Computed values

Task: estimate the HSE06 result for monoclinic AgBa2Cd2CuS5 (Cm, monoclinic) (+0.75% (001) biaxial strain).
Answer: longest Cu bond length in the first coordination shell 2.331 angstrom and strain perpendicular to the (001) plane -0.840 %

Task: estimate the HSE06 result for orthorhombic GaGe2InSr2Zn4 (Amm2, orthorhombic) (lattice parameters set to Sr2Zn4AlGaGe2 values).
Answer: calculated band gap 0.00 eV